Simulation summary

1. orthorhombic VMoIrCu [Pmmm, orthorhombic]: HSEsol average DOS within approximately ±0.2 eV of the Fermi level 0.440 states/eV per atom, average electron speed at the Fermi level 5.779 10⁵ m/s
2. tetragonal Zr2AgCu [P4mm, tetragonal]: EAM (force field) cell volume per atom 19 Å³ per atom
3. TiSiC2 [P-4m2], -1% uniaxial strain along [001]: r2SCAN lattice parameter a 3.192 Å, c 9.166 Å, crystal density 3.555 g/cm3, ⟨dNN⟩ 1.943 Å, d_min(C–first shell) 1.900 Å, maximum first-shell C–neighbour separation r_max 2.035 Å
4. Rb2TlI3 [Immm], -1.5% biaxial strain in the (001) plane: LDA calculated direct band gap 3.107 eV